| Formula | Space group | Method | Result | experiment |
|---|---|---|---|---|
| BeO | Pm-3n | DFT (r2SCAN) | ρ 2.49 g cm⁻³; decomposition energy (negative if stable) 114 meV/atom; cohesive energy 6.18 eV/atom | BeO (P63mc): cohesive energy = 1183.1 kJ/mol (298 K, standard enthalpy of atomisation); BeO (alpha, P63mc): density = 3.03 g/cm³ (300 K) |
| TiZnNa2O4 | Pc | DFT (r2SCAN) | ρ 3.38 g cm⁻³; cohesive energy 4.85 eV/atom | - |